- reactant complex of the gas-phase abstraction Ir(EtCp)(chd) + CH3 → Ir(cyclo[C(CH2CH2)CHCHCHCH])(chd) + CH4, doublet; chd: 1,3-cyclohexadiene: PW6B95-D3(BJ)//ωB97X-D3(BJ) (remark: not checked against measurements) relative enthalpy ΔH at 298 K (isolated reactants taken as zero) -5.1 kJ mol⁻¹
- gaseous AlH(NEtMe), name: (ethylmethylamido)hydridoaluminium: CCSD(T)//ωB97X-D3(BJ) (remark: not checked against measurements) vertical ionization energy 7.31 eV, IP_ad 6.25 eV, vertical EA 0.64 eV, AEA 1.13 eV, negative-ion vertical detachment energy 1.38 eV
- bare C54-phase TiSi<sub>2</sub>(001), surface Ti atom (bonded to 8 Si, and to F of the adsorbate; level with the adsorbate-free surface's top heavy atom; one of 3 alike) beside intact adsorbed hexafluorobutadiene, adsorbate coverage of 0.64 per nm²: r2SCAN ΔSCF on r2SCAN+rVV10 geometries (remark: its lab check passed, but had no case like this; the thin slab distorts; the surface is metastable, as it has a lower form; its calibration, in a metal, may not carry over; at best metastable, as a reacted form is lower) titanium 2p3/2 electron binding energy below the Fermi level after calibration against a single experimental peak 453.91 eV
- niobium indium carbide MAX phase, r2SCAN lattice parameters and atomic positions: GGA-PBEsol ρ₀λ product along a (constant mean free path approximation) 12.8 ×10⁻¹⁶ Ω m², c-axis ρ₀λ figure of merit in the constant-mean-free-path approximation 20.8 ×10⁻¹⁶ Ω m², resistivity × mean free path (constant MFP, based on direction-averaged conductivity) 14.7 ×10⁻¹⁶ Ω m²